Simulation summary

compound & case & method & remark & theoretical bandgap of the undoped material [eV] \\
\hline
carbon-doped P6₃mc AlN with 1.39% substitution on the aluminum sublattice (6.7×10²⁰ dopant atoms/cm³) & periodic array of neutral dopants, undoped r2SCAN lattice, site symmetry m, no SOC & r²SCAN & not checked against measurements & 4.882 \\
SiGe:V (F-43m, [V] = 1.5×10²¹ cm⁻³, 6.25% of the Ge sublattice) & ordered alloy, neutral dopants in a periodic supercell, undoped r2SCAN lattice parameters, without SOC & HSE06 on r²SCAN geometries & not checked against measurements & 1.091 \\
GaSb (space group F-43m) doped with Se to 1.1×10²¹ cm⁻³ (6.25% substitution of Sb) & without spin-orbit coupling, r2SCAN+rVV10 cell size and shape kept as before doping, periodically spaced neutral dopants & LAK on r²SCAN geometries & not checked against measurements & 0.754 \\
F-43m AlSb containing 5.4×10²⁰ cm⁻³ of Si_Al defects (3.12% of Al sites) & without spin-orbit coupling, r2SCAN+rVV10 cell size and shape kept as before doping, periodically spaced neutral dopants & HSE06 on r²SCAN geometries & not checked against measurements & 1.739 \\
GaAs (F-43m) with Zr on 6.25% of the Ga sites (1.4×10²¹ cm⁻³) & periodic array of neutral dopants, at the undoped r2SCAN lattice, no spin-orbit coupling & r²SCAN & not checked against measurements & 0.925 \\
GaSb (F-43m) with Y on 3.12% of the Ga sites (5.5×10²⁰ cm⁻³) & periodic array of neutral dopants, at the undoped r2SCAN+rVV10 lattice, site symmetry 3m, no spin-orbit coupling & LAK on r²SCAN geometries & not checked against measurements & 0.762 \\
P63mc InN containing 2.0×10²¹ cm⁻³ of Si_In substitutional defects (6.25% of In sites) & neutral dopants arranged periodically, fixed undoped r2SCAN cell, without spin-orbit interaction & LAK on r²SCAN geometries & not checked against measurements & 0.349 \\
InGaZnO$_{4}$ in the R3m structure with 11.1% Sc occupancy of the Zn positions (dopant density 1.4×10²¹ cm⁻³) & host crystal with unmixed Ga and Zn layers at its undoped r2SCAN lattice constants, regularly spaced neutral dopants, without spin-orbit effects & r²SCAN & not checked against measurements & 1.749 \\
F-43m AlP containing 3.8×10²⁰ cm⁻³ of O_P defects (1.56% of P sites) & regular array of uncharged dopant atoms, r2SCAN-optimized cell of the undoped host, site point group 3m, spin-orbit effects omitted & LAK on r²SCAN geometries & not checked against measurements & 2.398 \\